According to AM05, K substituting for Sc in AlB2-type ScB2 (space group P6/mmm) (1 in 8) (remark: doubtful: it includes the strain energy of another functional's geometry) has a substitutional energy of 7.44 eV.
At the hybrid DFT (HSE06) level, Pt substituting for Cu in Sc4AgCu (space group P4/mmm) (1 in 4) shows a substitutional energy of -2.56 eV.
According to DFT (r2SCAN), nickel at the palladium position in Al3Pd2PtZr3 (space group #157) (on 1 of 6 sublattice sites) has a substitutional energy of 0.40 eV.
At the MACE-MPA-0 (machine-learned potential) level, Se substituting for Cl in K4HClBr2 (space group P2/m) (1 in 4) shows a substitutional energy of 1.83 eV.
At the HSE06+D3(BJ) level, antimony at the tin position (site 1 of 7) in Sn7CdO8 (space group #99) (on 1 of 14 sublattice sites) shows a substitutional energy of 1.13 eV.
At the DFT (r2SCAN) level, barium at the strontium position (site 2 of 2) in Cu2Sr5O8 (space group #139) (on 1 of 15 sublattice sites) shows a substitutional energy of 0.67 eV.
According to BEEF-vdW, zinc at the copper position in CuSc3 (space group #62) (on 1 of 8 sublattice sites) (remark: doubtful: it includes the strain energy of another functional's geometry) has a substitutional energy of -0.07 eV.
According to MACE-MPA-0 (machine-learned potential), arsenic at the germanium position in Cr3Si-type V3Ge (on 1 of 8 sublattice sites) has a substitutional energy of -0.19 eV.
At the DFT (r2SCAN) level, carbon at the germanium position (site 2 of 2) in ordered Sn0.125Ge0.25Si0.625 (space group #25) (on 1 of 8 sublattice sites) shows a substitutional energy of 1.78 eV.
According to DFT (r2SCAN), palladium at the rhodium position in CuRh2Si (space group #225) (on 1 of 16 sublattice sites) has a substitutional energy of 0.21 eV.
At the DFT (r2SCAN) level, a substitutional hafnium impurity in body-centered cubic Ta (on 1 of 32 sublattice sites) shows a substitutional energy of 0.45 eV.
At the rMS-RPBEl level, zinc at the silver position in AgCr2S4 (space group #141) (on 1 of 4 sublattice sites) (remark: doubtful: it includes the strain energy of another functional's geometry) shows a substitutional energy of -1.61 eV.